DFT results

Formula	Case	Method	Remark	Energy of the +1/-1 charge transition level above the valence-band maximum of germanium [eV]
near-interfacial V_O (F added) in GeO2/Ge(001)	0.4 Å into the amorphous GeO2 from interface 1	r2SCAN meta-GGA	one site in one model; the same calculation in HSE06 missed its lab check	0.26